Simulation summary

crystal & space group & case & functional & remark & result \\
\hline
VN & I41md & (110) surface, 7.5 Å film & r²SCAN+rVV10 & - & CBM depth below vacuum 3.08 eV \\
niobium monosulfide (NbS) & P3m1 & In substituting for Nb ($\mathrm{In_{Nb}}$), 1 of 18 replaced & r²SCAN+SOC & - & electronic density of states near the Fermi level (within about 0.4 eV) 0.619 states/eV per atom \\
Rh5In7 & I4mm & neutral In vacancy (site 2 of 3), 36-atom cell, Rh-rich & OFR2 & doubtful: it includes the strain energy of another functional's geometry & E$_{form}$ 1.84 eV \\
GaAl$_5$P$_4$As$_2$ & P3m1 & Zn substituting for Al ($\mathrm{Zn_{Al}}$) (site 1 of 5), dopant: Zn, 5% & LDA & doubtful & total spin moment per cell 0.422 μB; largest single-site spin moment (m$_{max}$) 0.033 μB \\
RuNbO$_4$ & I4$_1$md & - & PBEsol & doubtful & G$_{VRH}$ 103.2 GPa; E$_{Hill}$ 272.8 GPa; elastic modulus C$_{11}$ 558.8 GPa; elastic modulus C$_{12}$ 48.78 GPa; elastic modulus C$_{13}$ 179.9 GPa; elastic modulus C$_{33}$ 365.4 GPa \\
filled skutterudite SrPt$_4$Ge$_{12}$ & - & Al substituting for Ge ($\mathrm{Al_{Ge}}$), 1 of 24 replaced & r²SCAN & - & electronic density of states near the Fermi level (within about 0.4 eV) 0.465 states/eV per atom \\
Ca$_2$PdAu & - & (010) slab, ca. 9 Å thick, in the ordered crystal's own setting, outermost Au sites occupied by Cu & r²SCAN & - & electron work function 2.95 eV \\
(111) vacancy-ordered double perovskite rubidium hexachlorozirconate surface & - & 5.8 Å slab & r²SCAN+rVV10 & - & surface formation energy 0.15 J m-2 \\